DFT results

## Cu2GeTe3 (space group Imm2, No. 44), uniaxial [001] strain of -2.25%, laterally clamped
r2SCAN results
N(E) within ~0.2 eV of EF: 0.153 states/eV per atom
strain energy: 3.250 meV atom⁻¹
σ_uniaxial (tensile > 0): -1.733 GPa

## titanium hafnium molybdenum carbide (Ti2HfMoC4) (space group P2/m, No. 10), in the Ti2WMoC4 lattice
AM05 results
N(E) within ~0.2 eV of EF: 0.348 states/eV per atom